Calculated properties

DFT (r2SCAN) run on oxygen vacancy in low-density amorphous InGaZnO₄ (5.53 g/cm³) (remark: a learned potential made the glass; probably too shallow; leaves out levels buried in the valence band; some of its traps are shallow in r2SCAN, and may ionise in a larger cell) finished: SD over sites of the filled KS defect level, q = 0 = 0.28 eV